Calculated properties

LAK on r²SCAN geometries predicts that a Ga atom (bonded to 5 O; to 4 O without the defect; 3.71 Å from the defect) at an O vacancy holding one H (charge +1; as H on metal; the missing O was bonded to 2 Ga and 1 Zn; nearest metals Zn at 2.0 Å, Ga at 2.5 Å, Ga at 3.3 Å, In at 3.6 Å and In at 3.7 Å) in amorphous InGaZnO4 with a low mass density of 4.75 g cm⁻³ (remark: such values missed their lab check; a learned potential made the glass; includes a lasting rearrangement of the glass; the sign means little, as η is near 1) has a gallium-71 quadrupolar coupling C_Q of -20.9 MHz.